We ran r²SCAN on Nb₂Al (001) [P4₂/mnm, no. 136] and found that its surface energy is 2.38 J m⁻².